DFT results

With HSE06 hybrid DFT, we obtain for a manganese dopant on a silicon site (MnSi) in β-Si<sub>3</sub>N<sub>4</sub> (total spin moment of 3 μB in the 0 charge state and 4 μB in the -1 charge state) a transition level ε(0/-) measured from the VBM of 1.50 eV and a transition level ε(0/-) measured down from the CBM of 4.27 eV.

With DD-RSH-CAM, we obtain for an antimony dopant on a zirconium site (SbZr) in t-ZrO<sub>2</sub> (remark: this method missed its lab check) a transition level ε(+/-) measured from the VBM of 4.29 eV and a transition level ε(+/-) measured down from the CBM of 2.37 eV.